DFT results

crystal & functional & remark & distance to the nearest Ag atom (at the step's foot) [Å] & Bader charge (at the step's foot) [e] & magnitude of its Hirshfeld spin moment (at the step's foot) [μB] \\
\hline
isolated Ti adatom at the B-type step (triangular microfacet) on Ag(111) & r2SCAN+rVV10 & the adatom is metastable, as it's lower once it enters or rearranges the surface & 2.74 & 1.06 & 1.93 \\